{"compound": "TiMoO2(PO4)2", "space_group": "P4/n", "method": "r²SCAN+rVV10", "bulk modulus B [GPa]": 70}